Calculated properties

Mg(VO)4(PO4)4 (P1, no. 1) was studied in r²SCAN+U, where its nearest neighbours (P–O) equals 1.51 Å, its nearest neighbours (V–O) equals 1.58 Å and its nearest neighbours (Mg–O) equals 1.99 Å.
Fe3B7O13I boracite (F-43c, no. 219) was studied in HSE06 hybrid DFT, where its computed band gap equals 3.93 eV.
Within r2SCAN meta-GGA, Th(AsO4)F (C2/m, no. 12) is found to have a nearest neighbours (As–O) of 1.66 Å, a nearest neighbours (Th–O) of 2.28 Å and a nearest neighbours (Th–F) of 2.36 Å.
Hf6CuIn2 (P-62m, no. 189) was studied in r2SCAN meta-GGA, where its computed band gap equals 0.00 eV.
Within r2SCAN meta-GGA, Mg15Co (P-6m2, no. 187) is found to have a mean Bader basin volume (Mg) of 14.9 Å³ and a mean Bader basin volume (Co) of 60.5 Å³.
Experimentally, CrSi2 (P6222) has a hole mass of 3.2 m_e (C40, density-of-states). Within r2SCAN meta-GGA, C40 CrSi2 (P6_222, no. 180) is found to have an electron density of states mass of 2.0 m_e, an effective density of conduction states at 300 K of 7.3e+19 per cm³, a distance to the next conduction band of 0.17 eV, a hole mass of 1.2 m_e, a hole density of states mass of 2.7 m_e and an effective density of valence states at 300 K of 1.1e+20 per cm³.
Within r²SCAN+rVV10, RbLiTcCl6 (P-31c, no. 163) is found to have an electron density of states mass of 13 m_e, an effective density of conduction states at 300 K of 1.2e+21 per cm³, a distance to the next conduction band of its spin of 0.00 eV, a hole mass of 9.1 m_e, a hole density of states mass of 6.8 m_e and an effective density of valence states at 300 K of 4.4e+20 per cm³.
Ba2VF8 (C2/m, no. 12) was studied in r²SCAN+U, where its mean Bader basin volume (Ba) equals 24.2 Å³, its mean Bader basin volume (V) equals 6.3 Å³ and its mean Bader basin volume (F) equals 14.4 Å³.
ordered Ta1.5Nb0.5CAs (P3m1, no. 156) was studied in r2SCAN meta-GGA, where its width of hyperbolic range equals 0.00 eV and its mean interband ε2 from 800 to 2500 nm equals 28.
Within r²SCAN shifted to the HSE06 gap, Sr2NdTaO6 (P21/c) (remark: 4f levels left out) is found to have an onset of direct absorption at 1 per μm of 5.59 eV, a computed onset above band gap of 0.30 eV, an onset of direct absorption at 10 per μm of 5.77 eV, a direct absorption at 589 nm of 0.00 per μm and an efficiency of an ideal solar cell 0.5 μm thick by direct absorption of 0.0 %.
Within r2SCAN meta-GGA, Hf2WMn3 (R-3m, no. 166) is found to have a net magnetic moment of 0.62 μB per atom.
Rb2KCdBr5 (I4/mcm, no. 140) was studied in HSE06 hybrid DFT, where its computed band gap equals 4.06 eV.
La2Sn (Pnma, no. 62) was studied in r2SCAN meta-GGA, where its mean Bader charge (La) equals 0.91 e and its mean Bader charge (Sn) equals -1.83 e.
Rb3Cr(OH)6 (R-3c, no. 167) was studied in r²SCAN+U, where its formation energy equals -1.54 eV per atom.
Within r2SCAN meta-GGA, ThNbC2 (Pnma, no. 62) is found to have a formation energy of -0.55 eV per atom.
KAsO3 (P-1, no. 2) was studied in r2SCAN meta-GGA, where its electron mass (at 26° from [1−10]) equals 0.60 m_e, its electron mass (at 13° from c) equals 0.61 m_e and its electron mass (at 18° from [110]) equals 0.73 m_e.
Pd8Ga2Te (C2/m) was studied in r2SCAN meta-GGA, where its field gradient Vzz (Ga) equals 1.96 ×10²¹ V/m², its field gradient's asymmetry (Ga) equals 0.03, its quadrupole coupling size (Ga) equals 8.12 MHz, its highest NQR line (Ga) equals 4.06 MHz, its field gradient Vzz (Te) equals 6.17 ×10²¹ V/m² and its field gradient's asymmetry (Te) equals 0.88.
Within r2SCAN meta-GGA, In4Sn3 (P2_1/m, no. 11) is found to have an electrons per atom (filled shells, Sn 5p) of 2.4 and a band centre from the Fermi level (filled shells, Sn 5p) of -2.97 eV.
Within r²SCAN+U+rVV10, AgFe2I6Cl2 (P-3) is found to have a volume of 37.6 Å³ per atom.
Within r2SCAN meta-GGA, BiCo2GaS6 (P21/m) is found to have an electrons per atom (filled shells, Bi 6s) of 1.9, a band centre from the valence band top (filled shells, Bi 6s) of -10.65 eV, an electrons per atom (filled shells, Bi 6p) of 2.2, an electrons per atom (filled shells, Co 3d) of 7.6, a band centre from the valence band top (filled shells, Co 3d) of -1.91 eV and an electrons per atom (filled shells, Ga 4s) of 1.0.
Rb2Ti(IO3)6 (R-3) was studied in r2SCAN meta-GGA, where its r2SCAN gap without the coupling equals 3.02 eV.
CoSnF4 (P-1, no. 2) was studied in r²SCAN+U, where its electron mass (at 11° from [110]) equals 34 m_e.
Within r2SCAN meta-GGA, MgPt2Al2 (Pmmn, no. 59) is found to have a resistivity times mean free path along worst axis of 15.5 ×10⁻¹⁶ Ω m².
Within r2SCAN meta-GGA, Pd2Pt5Bi (Pbam, no. 55) is found to have an interband ε2 (0.5 eV) of 141, an interband ε2 (0.75 eV) of 89, an interband ε2 (1 eV) of 59, an interband ε2 (1.25 eV) of 45, an interband ε2 (1.5 eV) of 38 and an interband ε2 (2 eV) of 24.